Calculated properties

According to PET-MAD-S 1.6 (machine-learned potential), La5TlSe3S in No. 8 has a shear sound speed (polycrystalline) of 2.163 km s⁻¹ and an elastic-constant Debye temperature TD of 234.4 K.
At the rigid-ion Morse (force field) level, Sr4SiGeO8 in No. 65 shows a shear sound speed (polycrystalline) of 3.228 km s⁻¹ and an elastic-constant Debye temperature TD of 459.8 K.
At the r²SCAN level, a MoCoNi2(100) slab in No. 139 (3.5 Å film) shows a computed E_gap of 0.00 eV.
At the TPSS level, Ru_Sc in Sc4C3 in No. 220 (1 in 16) (remark: doubtful: it includes the strain energy of another functional's geometry) shows a ΔE_sub of 2.52 eV.
According to r2SCAN+D3(BJ), an ordered Mg0.5Hg0.5Te(110) slab in No. 122 (13.7 Å film) has a computed E_gap of 1.70 eV.
According to GGA-PBEsol, Nb substituting for V (next to 4 Pt and 10 V) in V7Pt in I4/mmm (1 in 28) has a ΔE_sub of 0.14 eV.
According to HSEsol, Fe substituting for Pt (site 2 of 5) in VPt12Pd3 in P4/mmm (8.33% Fe) has an average DOS within approximately ±0.4 eV of the Fermi level of 0.554 states/eV per atom, a spin polarisation of the electronic states near the Fermi level of -7.31 %, a total spin moment per cell of 9.82 μ_B and a largest atomic spin magnetic moment of 3.787 μ_B.
According to PBEsol0, Cd12Zn4S4AsSe11 in P3m1 (remark: doubtful: the cells may be in different spin or electronic states, so their differences needn't come from the stated change) has a computed max. energy gap near EF of 1.043 eV.
At the PET-OMat-S (machine-learned potential) level, MnV2S6 in C2/m (remark: doubtful: it includes the strain energy of another functional's geometry) shows an E_f of -0.74 eV per atom.
According to r2SCAN+SOC, vanadium on the Nb site in L12 NbRu3 (1 in 8) (remark: doubtful: it includes the strain energy of another functional's geometry) has a ΔE_sub of 0.29 eV.
At the HISS level, SnTe2 in No. 164 shows a computed E_gap of 0.00 eV.
According to GGA-PBEsol, Ge_Sb (site 2 of 3) in ordered AlAs0.5Sb0.5 in No. 8 (1 in 8) has an average DOS within approximately ±0.4 eV of the Fermi level of 0.323 states/eV per atom.
According to LDA, N substituting for O (6-fold site) in Ca4O3F2 in C2/m (1 in 9) (remark: doubtful: it includes the strain energy of another functional's geometry) has a ΔE_sub of 5.56 eV.
According to GGA-PBEsol, In3Al2NP4 in No. 8 has a computed max. energy gap near EF of 0.477 eV and a computed energy separation between the highest filled and lowest empty states of 0.477 eV.
At the HSE06 level, a wolframite-type GaTaO4(001) slab (12.4 Å film) shows a γ_surf of 1.47 J/m^2.
According to GGA-PBEsol, Ta3MoN4 in No. 10 has an average DOS within approximately ±0.2 eV of the Fermi level of 0.355 states/eV per atom, a VRH shear modulus G of 214.2 GPa, an isotropic Young's modulus in the Voigt–Reuss–Hill (VRH) scheme of 536.0 GPa, a Hill-averaged Poisson ratio of 0.251, a longitudinal wave velocity of the polycrystalline aggregate of 6.817 km s⁻¹ and a shear sound speed (polycrystalline) of 3.929 km s⁻¹.
As measured, CoFe (Pm-3m) has an ordered moment of 2.9 μB (for Fe, ordered alloy, neutron diffraction and magnetometer). At the TPSS level, B2 CoFe shows an average DOS within approximately ±0.4 eV of the Fermi level of 0.741 states/eV per atom, a spin polarisation of the electronic states near the Fermi level of -59.74 % and a largest atomic spin magnetic moment of 2.769 μ_B.
According to HSE06, a BeZn2STe2(10-10) slab in No. 186 (3.5 Å film) has a computed Eg (direct) of 2.937 eV.
According to r²SCAN, a neutral Sr vacancy in Sr2Rh3AgSb4 in P-4m2 (30-atom cell, from the pure elements) has an E_f of 3.80 eV.
According to r2SCANh, La2Cd2PSbO2 in No. 99 has a computed max. energy gap near EF of 1.643 eV and a computed energy separation between the highest filled and lowest empty states of 1.643 eV.
According to QSGW, MgCdSSe in No. 26 has a computed E_gap of 3.72 eV.
At the PET-OMat-S (machine-learned potential) level, PtCoNi2Si2 in No. 99 shows a V/N of 12.2 A^3/atom.
According to HISS, neutral V_O (site 3 of 4) in LiFeSiO4 in No. 7 (28-atom cell) has a computed energy separation between the highest filled and lowest empty states of 2.347 eV, a total spin moment per cell of 18 μ_B and a largest atomic spin magnetic moment of 4.091 μ_B.
According to r²SCAN, a (100) film of IrNi3B2 (about 11 Å thick ({111} on the underlying cubic axes), with Pd for the outermost Ir) has an average DOS within approximately ±0.2 eV of the Fermi level of 0.395 states/eV per atom.